Simulation summary

optB88-vdW predicts that a substitutional strontium impurity at the lanthanum site (SrLa) in lanthanum stannate pyrochlore (1 out of 8) (remark: doubtful: the moment doesn't fit the electron count, so bands are partly filled on this k-mesh) has a total magnetization of the cell of 0.735 μ_B and a largest atomic spin magnetic moment of 0.085 μ_B.
HSE06 hybrid DFT predicts that a neutral germanium-site vacancy (VGe) in orthorhombic AgRhGeS4 [Imma, #74] (28-atom supercell) (remark: doubtful: the moment doesn't fit the electron count, so bands are partly filled on this k-mesh) has a calculated max. energy gap near EF of 0.312 eV, a calculated energy gap between occupied and unoccupied states of 0.000 eV, a total magnetization of the cell of 2.5 μ_B and a largest atomic spin magnetic moment of 0.445 μ_B.
HSEsol gives a neutral Rh-on-Sn antisite in RhSn4 [C2/m] (30-atom cell) a density of states within about 0.4 eV of the Fermi energy of 0.355 states/eV per atom.
DFT (PBEsol) gives ZnCd3Hg2S6 [P1] an incompressibility of 63 GPa.
r2SCAN+D3(BJ) predicts that rhombohedral Ba6Ru2N6O [R-3, #148] has a volume of 21 Å3/atom.
DFT-LDA gives the fcc cobalt (1 1 1) surface (8.0 Å thick) a calculated energy band gap of 0.0 eV. In experiments on bulk Co (A1, Fm-3m), the band gap is 0 eV (metallic, no gap).
SCAN gives Ta substituting for Fe in rhombohedral BiFeO3 [R3c] (1 in 6) (remark: doubtful: the moment doesn't fit the electron count, so bands are partly filled on this k-mesh) a total magnetization of the cell of 3.843 μ_B and a largest atomic spin magnetic moment of 3.926 μ_B.
DFT-LDA predicts that the triclinic FeCo4Ni7 (0 0 1) surface [P-1, #2] (12.0 Å thick) (remark: doubtful: it includes the strain energy of another functional's geometry) has a surface energy per unit area of 2.9 J/m^2.
DFT-LDA predicts that a substitutional cobalt impurity at the nickel site (CoNi) in tetragonal Zr2NiAl8 [P4/mmm, #123] (1 out of 4) (remark: doubtful: it includes the strain energy of another functional's geometry) has a substitution energy E_sub of -0.2 eV.
DFT-LDA predicts that a neutral antimony-site vacancy (VSb) in tetragonal AuSnSb2 [I-42d, #122] (32-atom host supercell, chemical potentials taken from the elemental phases) (remark: doubtful: it includes the strain energy of another functional's geometry) has a formation enthalpy of 1.7 eV.
DFT-LDA predicts that tetragonal CrNi4 [I4/m, #87] has a volume of 10 Å3/atom.
DFT-LDA gives triclinic Y3In3Se2S4 [P1, #1] (remark: doubtful: it includes the strain energy of another functional's geometry) a mixing energy relative to YInSe2 and YInS2 in the R3m structure of 2.044 meV/atom.
HSE06 hybrid DFT gives a (11-20)-oriented film of ZnAlPS (roughly 13 angstroms thick, using the ordered phase's crystallographic axes) an ionization energy of 6.4 eV.
DFT (PBEsol) predicts that Ba4Se3Te [Pmmm] has an incompressibility of 38 GPa.
r2SCAN+D3(BJ) gives a freestanding sheet of hexagonal ordered In0.5Ga0.5S [P63mc, #186] (2 layers thick) a cleavage energy Ecl of 0.3 J/m^2.
DFT (PBEsol) predicts that BaSr5Sn2Te8 [Amm2] has a reciprocal of the direction-averaged inverse hole effective mass of 0.374 m_e and a mixing energy relative to Ba3SnTe4 and Sr3SnTe4 in the Pmm2 structure of 6.230 meV/atom.